Computed values

According to r²SCAN+rVV10, the reaction GaCl3(g) → GaCl2* + Cl* (dissociative adsorption; GaCl2 goes to the Ge rest atom and Cl to the Ge adatom) at an adatom and the nearest rest atom (bare Ge and bare Ge) on unpassivated Ge(111)-2×2 surface with germanium adatoms (1.66 nm² surface cell) (remark: this method missed its lab check on barriers) has an energy barrier measured from the adsorbed state of 0.39 eV, a transition state energy with respect to the isolated reactants of -1.45 eV and a reverse activation energy of 0.03 eV.
According to ωB97M-V//r²SCAN+rVV10, the etch step *Ta + *OH + HCl(g) → *Ta-Cl + H2O(g) (HCl turning OH into H2O) on amorphous Ta2O5 with 4.7 OH per nm² (1.27 nm² cell) (remark: not checked against measurements; a barrierless path may exist; a higher saddle may lie on the way; one patch of a glass that a learned potential made; the saddle covers only a later part of the step; the surface is metastable, as it has a lower form) has a ΔE‡ relative to the initial state of 0.37 eV and a TS energy relative to separated reactants of -0.39 eV.